Simulation summary

transition-state theory on optB88-vdW//r²SCAN+rVV10 gives the reaction AlHMe2 → AlHMe* + Me* (AlHMe2 = hydridodimethylaluminium) on bare (111) face of copper (surface cell area 0.88 nm², p = 10 Pa) (remark: r2SCAN+rVV10 missed its lab check on sticking probabilities; with estimated vibrations) a log10 of the forward rate constant from the adsorbed state (s⁻¹) at 250 °C of 7.2.